1. Ga2TeSe [P-3m1], +2.4% biaxial strain in the (0001) plane: PBE+D3(BJ) average volume per atom 28.1 Å³ per atom
2. CuPt-ordered In2PAs [R3m]: PBEsol average volume per atom 26.6 Å³ per atom
3. NbScSr2O6 [#123]: PBEsol harmonic mean of the directional hole effective masses 1.489 mₑ
4. NiPdGe2 [#11]: r2SCAN (remark: doubtful: it includes the strain energy of another functional's geometry) formation enthalpy -0.33 eV/atom
5. rock-salt InN [Fm-3m]: r2SCAN D_calc 8.482 g/cm3, mean nearest-neighbour (NN) spacing 2.328 Å, lattice parameter a 4.655 Å, shortest In–X distance (X any atom) 2.328 Å; vs lab value: InN (P63mc): density = 6.81 g/cm³ (298 K)
6. In2BP2As [#119]: PBEsol (remark: doubtful) D(E) averaged from about 0.2 eV below to about 0.2 eV above EF 0.076 states/eV per atom
7. Mo2Nb2SSe7 [#156], under biaxial strain of +1% in the (0001) plane: PBE+D3(BJ) average volume per atom 20.4 Å³ per atom
8. Ga4As3Sb [Pmm2]: LAK theoretical lowest direct bandgap 0.822 eV; vs lab value: GaAs0.75Sb0.25 (alloy, F-43m): band gap = 1.08 eV (film, 300 K, photoemission)
9. Mo2NbTi [#12], under +3% shear between [001] and [010]: PBE lowest optical-branch frequency at the BZ center (negative for an imaginary mode) 158.9 cm^-1
10. B2 MnV, under +5.4% shear between [001] and [110]: TPSS avg. Fermi velocity vF 5.438 10⁵ m/s, E_strained − E_unstrained 11.48 meV/atom, shearing stress 5.745 GPa
11. HfWC2 [Fd-3m]: PBE (remark: doubtful) energy relative to the R-3m ordering 10.29 meV/atom
12. NiPt3GeSi3 [#6], under an applied pressure of 16 GPa: PBE average volume per atom 13.9 Å³ per atom